Simulation summary

Cd₅Se₄Te (I4̄m2, No. 119) / PET-OMAD-S (machine-learned potential) / V/N: 29.3 Å^3/atom
CoNi₄Si₁₀ (I4/m, No. 87), biaxially strained by -1% in the (001) plane / MACE-MPA-0 (machine-learned potential) / strain energy: 1.573 meV/atom / average in-plane stress (tensile positive): -1.901 GPa
AuFeTe2 (Cm), +4.5% uniaxial strain along [100] / GGA-PBEsol / V/N: 27.1 Å^3/atom
Ge₃SiO₈ (P2, No. 3), biaxially strained by +0.5% in the (001) plane / rigid-ion Morse (force field) / strain energy: 0.471 meV/atom / average in-plane stress (tensile positive): 1.640 GPa
GaAl₃P₂As₂ (Pm, No. 6), uniaxial [001] strain of +2.4% / GLLB-SC / calculated minimum direct band gap: 2.044 eV
pyrite-type RuS₂, uniaxial [111] strain of -4.5% / GW (G0W0 from PBE) / calculated minimum direct band gap: 0.811 eV [experiment: unstrained RuS2 (Pa-3): smallest direct gap 1.85 eV]
CrFe4As2 (P42/mnm) / GGA-PBE / largest local spin magnetic moment μ_spin: 3.090 μB
BaAlGeH (P3m1), -2.25% uniaxial strain along [0001], other dimensions held / GGA-PBEsol / strain energy: 2.238 meV/atom / uniaxial tensile stress (negative in compression): -1.452 GPa